Computed values

Cu4MgSb2 (space group P4_2/mnm, No. 136)
functional: r²SCAN
states at the Fermi level: 0.21 per eV per atom

Bi3La2Y (space group Immm, No. 71)
functional: r2SCAN+rVV10
bulk modulus: 55 GPa

HfSb5U3 (space group P6_3/mcm, No. 193)
functional: r2SCAN+rVV10
magnetic moment: 0.00 μB per atom

tetragonal yttrium oxide fluoride (space group P4/nmm, No. 129)
functional: r2SCAN + spin-orbit coupling
valence spin splitting: 0.00 meV
valence spin splitting coefficient α: 0.00 eV Å
conduction spin splitting: 0.00 meV
conduction spin splitting coefficient α: 0.00 eV Å

AgAsSb2 (space group P4mm, No. 99)
functional: r²SCAN
density: 7.28 g/cm³

AuNa2Zn3 (space group R-3m, No. 166)
functional: r²SCAN
interband ε2 (0.5 eV): 60
interband ε2 (0.75 eV): 49
interband ε2 (1 eV): 37
interband ε2 (1.25 eV): 33
interband ε2 (1.5 eV): 24
interband ε2 (2 eV): 13

BaBr8PbSr2 (space group Pmmm, No. 47)
functional: r2SCAN + spin-orbit coupling
r2SCAN gap with the coupling: 3.18 eV

BaPd2Bi (space group Pmmn)
functional: r2SCAN+rVV10
quadrupole coupling size (Pd): 190 MHz
highest NQR line (Pd): 56.6 MHz
field gradient Vzz (Bi): -22.1 ×10²¹ V/m²
field gradient's asymmetry (Bi): 0.31
quadrupole coupling size (Bi): 225 MHz
highest NQR line (Bi): 37.2 MHz

NbBr5 (niobium(V) bromide) (space group P-1, No. 2)
functional: r2SCAN+rVV10 shifted to the HSE06 gap
refractive index at long wavelengths: 2.39
electronic permittivity: 5.73
refractive index at 589 nm: 2.77
birefringence at long wavelengths: 0.251
birefringence at 589 nm: 0.473
onset of direct absorption at 1 per μm: 2.54 eV

BaO6PuTi2 (space group P4/mmm, No. 123)
functional: r2SCAN+U
magnetic moment: 0.60 μB per atom

Hf5NiSb3 (space group P6_3/mcm, No. 193)
functional: r²SCAN
volume: 20.0 Å³ per atom

BNiPt3 (space group R-3m, No. 166)
functional: r²SCAN
resistivity times mean free path along worst axis: 22.8 ×10⁻¹⁶ Ω m²